Calculated properties

Formula; System; Theory; Remark; Energy of the heaped or upright form less the flat-lying form [eV]
a 2-atom Al cluster on TiN(111), with a full layer of NH in the places of the next N; unreacted with the surface; r2SCAN+rVV10; "this method missed its lab check; an idealized termination"; 1.45